Simulation summary

When a (010)-oriented film of Ag$_5$Sn (t$_{film}$ ≈ 9 Å, surface ∥ parent {110}_cubic) is calculated with HISS, the calculated E$_g$ is 0.00 eV.

When an As-on-Cu substitution (AsCu) in 3R-LaCuO$_2$ (substituted fraction x = 1/8) is calculated with r²SCAN+D4 (remark: doubtful: differences from other cells or methods may come from unequal k-meshes, smearings or other settings), the maximum site-projected spin moment is 0.440 μB.

We ran PBEsol on tetragonal Ti$_2$VSn (110) [P4/mmm, No. 123] (9.3 Å slab) and found that its surface formation energy is 1.77 J m-2.

We ran LDA on a Bi-on-Co substitution (BiCo) in hexagonal TiCoSi [P-62m, No. 189] (substituted fraction x = 1/9) and found that its N(E) within ~0.4 eV of E$_F$ is 0.737 states/eV per atom.

When orthorhombic La$_2$Rh$_2$Au [Cmmm, No. 65] is calculated with HISS, the calculated E$_g$ is 0.00 eV.

We ran r²SCAN on orthorhombic gadolinium indate (100) (8.8 Å slab) and found that its ionization potential (IP) is 5.92 eV.

We ran r²SCAN+rVV10 on the (11-20) surface of CrN2 [P-6m2] (9.4 Å film) (remark: doubtful) and found that its magnetic moment per atom is 0.19 Bohr magnetons per atom.

When Cd substituting for Ga (site 1 of 4) in Ga4AlP3As2 [R3m] (1 in 16) is calculated with r²SCAN+D4 (remark: doubtful: the moment doesn't fit the electron count, so bands are partly filled on this k-mesh), the total spin magnetic moment of the cell is 0.556 μB and the maximum site-projected spin moment is 0.093 μB.

When monoclinic TiTa$_2$Nb$_2$ (100) [C2/m, No. 12] (20.0 Å slab) is calculated with r²SCAN+SOC, the N(E) within ~0.2 eV of E$_F$ is 1.349 states/eV per atom.

When a Ti-on-Hf substitution (TiHf) in tetragonal Co$_2$HfSi$_2$ [I4/mmm, No. 139] (substituted fraction x = 1/5) is calculated with optPBE-vdW, the N(E) within ~0.4 eV of E$_F$ is 0.570 states/eV per atom.

When monoclinic Mg$_6$Si$_2$SO [C2/m, No. 12] is calculated with MACE-MPA-0 (machine-learned potential), the ΔE$_f$ is -0.68 eV atom⁻¹.

We ran HSE06 on tetragonal Li$_2$CdSiTe$_4$ [I-42m, No. 121] and found that its elastic stiffness coefficient c$_{44}$ is 13.38 GPa, its Poisson's ratio (Hill) is 0.309, its polycrystalline longitudinal sound velocity is 3.189 km s⁻¹, its polycrystalline transverse sound velocity is 1.677 km s⁻¹ and its elastic Debye temperature θ$_D$ is 178.9 K.